compound	space group	case	functional	remark	result
IrPdNi2O8 (010) surface	Cmm2, no. 35	slab: large	RPBE	-	RPBE adsorption energy of OH 1.38 eV; RPBE adsorption energy of OOH 4.46 eV; difference in adsorption energies ΔΔE_ads(OH − OOH) at the RPBE level -3.07 eV
Cr7C5 (311) surface	C2/m, no. 12	slab: large	RPBE	-	RPBE adsorption energy of OH -0.19 eV; RPBE adsorption energy of NH -0.12 eV; difference in adsorption energies ΔΔE_ads(OH − NH) at the RPBE level -0.07 eV
rutile CrO2	P42/mnm	(001) surface	RPBE	-	RPBE adsorption energy of OH 0.83 eV
CrB-type nickel monoboride (111) surface	-	slab: large	RPBE	-	RPBE adsorption energy of OH -0.68 eV
Cd3Zr2 (0001) surface	R-3m, no. 166	slab: large	RPBE	relaxed again to a volume 10% larger than its try's	RPBE adsorption energy of OH -0.01 eV
dinickel boride (Ni2B)	I4/mcm, no. 140	(211) surface, slab: large	RPBE	-	RPBE adsorption energy of OH -0.39 eV
Bi4SnIn4 (301) surface	I4/m, no. 87	-	RPBE	relaxed again to a c axis 6% longer than its try's	RPBE adsorption energy of OH 0.28 eV; ΔE_H* − ΔE_OH* from RPBE 0.21 eV
RhPtSbTe3 (001) surface	P2_1, no. 4	slab: large	RPBE	-	RPBE adsorption energy of OH 0.91 eV; RPBE adsorption energy of OOH 4.07 eV; difference in adsorption energies ΔΔE_ads(OH − OOH) at the RPBE level -3.17 eV
pyrite-type iridium oxide (111) surface	-	-	RPBE	-	RPBE adsorption energy of OH 0.33 eV; RPBE adsorption energy of OOH 3.42 eV; difference in adsorption energies ΔΔE_ads(OH − OOH) at the RPBE level -3.1 eV
Al2Ni3Si3 (0001) surface	R-3m, no. 166	-	RPBE	-	RPBE adsorption energy of OH -1.33 eV
NiMg4Cu4O9 (80-1) surface	C2/m, no. 12	slab: large	RPBE	relaxed again to a volume 9% larger than its try's	RPBE adsorption energy of OH 0.96 eV
SmZr2N3	P-3m1	(01-12) surface, slab: large	RPBE	-	RPBE adsorption energy of OH -1.57 eV
alpha-alumina (0001) surface	R-3c, no. 167	slab: large	RPBE	-	RPBE adsorption energy of OH 0.95 eV
IrRuSb2Te2 (001) surface	P2_1, no. 4	slab: large	RPBE	-	RPBE adsorption energy of OH 0.55 eV; RPBE adsorption energy of OOH 3.54 eV; difference in adsorption energies ΔΔE_ads(OH − OOH) at the RPBE level -2.99 eV
HgAg3Pd4 (001) surface	C2/m, no. 12	-	RPBE	-	RPBE adsorption energy of OH 0.92 eV
Hf4CuS8 (100) surface	F-43m, no. 216	-	RPBE	-	RPBE adsorption energy of OH -0.97 eV
GaNi7O12 (0001) surface	R3, no. 146	slab: large	RPBE	-	RPBE adsorption energy of OH 0.18 eV; RPBE adsorption energy of OOH 3.65 eV; difference in adsorption energies ΔΔE_ads(OH − OOH) at the RPBE level -3.47 eV
Ti2CN (10-14) surface	R-3m, no. 166	slab: large	RPBE	-	RPBE adsorption energy of OH -0.09 eV; ΔE_Cl* − ΔE_OH* from RPBE -0.63 eV
Ag3As2O7	Pnma	(001) surface, slab: large	RPBE	relaxed again to an a axis 21% longer than its try's	RPBE adsorption energy of OH 1.69 eV
AgRuMn2 (001) surface	P4/mmm, no. 123	slab: large	RPBE	-	RPBE adsorption energy of OH -0.66 eV; RPBE adsorption energy of N2 -0.03 eV; difference in adsorption energies ΔΔE_ads(OH − N2) at the RPBE level -0.62 eV
Au3Pt13Zr4 (0001) surface	P-3m1, no. 164	slab: large	RPBE	-	RPBE adsorption energy of OH 1.20 eV
Y13HfGe7Se7	R3	(3-1-24) surface	RPBE	-	RPBE adsorption energy of OH -1.34 eV; RPBE adsorption energy of CO -1.11 eV; difference in adsorption energies ΔΔE_ads(OH − CO) at the RPBE level -0.23 eV
AgPd7O12	P2/m	(001) surface	RPBE	-	RPBE adsorption energy of OH 0.75 eV; RPBE adsorption energy of OOH 3.78 eV; difference in adsorption energies ΔΔE_ads(OH − OOH) at the RPBE level -3.03 eV
InPd2Y (114) surface	I4/mmm, no. 139	slab: large	RPBE	-	RPBE adsorption energy of OH -1.20 eV